Calculated properties

* Np₃O₁₄Rb₂Te₂ [P1̄]: r²SCAN average volume per atom 17.9 Å3/atom
* GaSnZr₄ [P4/mcc]: r²SCAN ε″ (interband, 3 eV) 13, ε″ (interband, 5 eV) 9.6
* Br₈Co₂RbSb [R3̄]: r2SCAN+U+rVV10 net spin moment 0.00 μB per atom
* Mg2Ir5SnB2 [P4/mbm]: r²SCAN ε″ (interband, 0.5 eV) 46, ε″ (interband, 0.75 eV) 36, ε″ (interband, 1 eV) 17, ε″ (interband, 1.25 eV) 18, ε″ (interband, 1.5 eV) 15, ε″ (interband, 2 eV) 17